Simulation summary

gaseous ReH3, name: rhenium trihydride; ωB97M-V//ωB97X-D3(BJ) (remark: a ground state's spin is unsure); H 1s component of the MO emptied upon vertical ionization: 48 %; Re 5d component of the MO emptied upon vertical ionization: 38 %; Re 6s component of the MO emptied upon vertical ionization: 10 %; root-mean-square orbital radius r_rms of the electron removed by vertical ionization: 1.7 Å
gaseous LaH3, name: lanthanum trihydride; ωB97M-V//ωB97X-D3(BJ); H 1s component of the MO emptied upon vertical ionization: 67 %; La 5d component of the MO emptied upon vertical ionization: 26 %; portion of the vertically ionised orbital falling outside the shells occupied in the free atoms: 4 %; root-mean-square orbital radius r_rms of the electron removed by vertical ionization: 2.1 Å
gaseous BH3(OMe2), name: (dimethyl ether)trihydridoboron; ωB97M-V//ωB97X-D3(BJ); H 1s component of the MO emptied upon vertical ionization: 48 %; B 2p component of the MO emptied upon vertical ionization: 29 %; O 2p component of the MO emptied upon vertical ionization: 18 %; portion of the vertically ionised orbital falling outside the shells occupied in the free atoms: 5 %; root-mean-square orbital radius r_rms of the electron removed by vertical ionization: 1.5 Å
gaseous AlH2(OSiH3), name: dihydrido(siloxo)aluminium; ωB97M-V//ωB97X-D3(BJ); H 1s component of the MO emptied upon vertical ionization: 55 %; O 2p component of the MO emptied upon vertical ionization: 34 %; Al 3p component of the MO emptied upon vertical ionization: 6 %; root-mean-square orbital radius r_rms of the electron removed by vertical ionization: 2.3 Å
gaseous SnH3F, name: fluorotrihydridotin; ωB97M-V//ωB97X-D3(BJ); H 1s component of the MO emptied upon vertical ionization: 52 %; F 2p component of the MO emptied upon vertical ionization: 23 %; Sn 5p component of the MO emptied upon vertical ionization: 21 %; root-mean-square orbital radius r_rms of the electron removed by vertical ionization: 1.8 Å
gaseous GaH3(OH2), name: aquatrihydridogallium; ωB97M-V//ωB97X-D3(BJ); H 1s component of the MO emptied upon vertical ionization: 66 %; Ga 4p component of the MO emptied upon vertical ionization: 26 %; root-mean-square orbital radius r_rms of the electron removed by vertical ionization: 1.7 Å
gaseous AlH3(C2H4), name: (ethylene)trihydridoaluminium; ωB97M-V//ωB97X-D3(BJ); H 1s component of the MO emptied upon vertical ionization: 68 %; Al 3p component of the MO emptied upon vertical ionization: 25 %; root-mean-square orbital radius r_rms of the electron removed by vertical ionization: 1.8 Å